substitutional La on the Nb site in amorphous NbN, mean over sites
functional: DFT-r2SCAN
remark: not checked against measurements; a learned potential made the glass; only 2 sites gave a value; sites were chosen for an easy hop of the host's atom
hopping barrier to a neighbouring vacant Nb site: 0.68 eV
vacancy-hop activation energy relative to Nb self-diffusion (migration barrier difference minus binding energy): -1.62 eV